Simulation summary

Formula & Space group & Method & Result \\
\hline
Sc$_3$Te & P4/mmm & r²SCAN & absorption cross section per unit volume of a small sphere in water from 400 to 700 nm 15 μm²/μm³; absorption cross section per unit volume of a small sphere in water from 700 to 1350 nm 8.6 μm²/μm³ \\
La$_8$Sb$_4$AsSe$_3$ & R-3m & r2SCAN+rVV10 & normalized first moment of the occupied Sb 5p projected density of states about E$_F$ -2.28 eV; number of 4s electrons per arsenic atom in filled states 1.5; normalized first moment of the occupied As 4s projected density of states about E$_F$ -10.55 eV; number of 4p electrons per arsenic atom in filled states 3.8; normalized first moment of the occupied As 4p projected density of states about E$_F$ -2.59 eV; number of 4p electrons per selenium atom in filled states 4.5 \\
MgSb$_4$Te$_7$ & P-3m1 & r2SCAN+rVV10 & conduction-band density-of-states effective mass 0.46 m_e; electron effective density of states (Nc) at room temperature 7.9e+18 cm⁻³; energy offset of the second conduction band from the first 0.00 eV; effective hole mass 0.20 m_e; hole density-of-states effective mass 0.18 m_e; VB effective density of states at room temperature 1.9e+18 cm⁻³ \\
Sc3Ir2PdSn3 & P-62m & r²SCAN & number of 5s electrons per tin atom in filled states 1.4; normalized first moment of the occupied Sn 5s projected density of states about E$_F$ -8.25 eV; number of 5p electrons per tin atom in filled states 3.0; normalized first moment of the occupied Sn 5p projected density of states about E$_F$ -3.43 eV \\
NiNbO$_4$ & I4$_1$md & r2SCAN+U & electric field gradient V$_{zz}$ at Ni -3.32 ×10²¹ V/m²; nickel electric field gradient (EFG) asymmetry parameter 0.38; Ni quadrupolar coupling constant C$_Q$ (absolute value) 13.0 MHz; highest pure quadrupole resonance frequency of nickel 6.65 MHz; electric field gradient V$_{zz}$ at Nb -8.99 ×10²¹ V/m²; niobium electric field gradient (EFG) asymmetry parameter 0.25 \\
CaNi3As2 & C2/m & r²SCAN & density of states at the Fermi level 0.53 per eV per atom \\
Sc$_4$Ru$_2$PtSn & R-3m & r²SCAN & number of 3d electrons per scandium atom in filled states 1.8; normalized first moment of the occupied Sc 3d projected density of states about E$_F$ -2.46 eV; number of 4d electrons per ruthenium atom in filled states 7.5; normalized first moment of the occupied Ru 4d projected density of states about E$_F$ -2.16 eV; number of 5d electrons per platinum atom in filled states 8.9; normalized first moment of the occupied Pt 5d projected density of states about E$_F$ -4.21 eV \\
YTh$_4$S$_5$ & I4/m & r²SCAN & formation energy from the elements -2.07 eV per atom \\
Ca4Pt7Ge6 & Im-3m & r²SCAN & Ge quadrupolar coupling constant C$_Q$ (absolute value) 9.74 MHz; highest pure quadrupole resonance frequency of germanium 1.62 MHz \\
RbKPbO$_3$ & C2/c & r²SCAN & effective mass of holes along c* 2.1 m_e; hole effective mass along the a axis 11 m_e; m$_h$* (∥ b) 17 m_e \\
Y2ScAlS6 & R3 & r²SCAN & ratio of bulk to shear moduli (K/G) 2.46; longitudinal sound velocity 6.00 km/s; transverse speed of sound 3.08 km/s; v$_m$ 3.45 km/s; T$_{Debye}$ 368 K; κ$_{min}$ 0.87 W m-1 K-1 \\
Ca$_3$RhZn$_8$ & R3m & r²SCAN & worst-axis resistivity scaling figure of merit ρ$_0$ × λ 20.2 ×10⁻¹⁶ Ω m² \\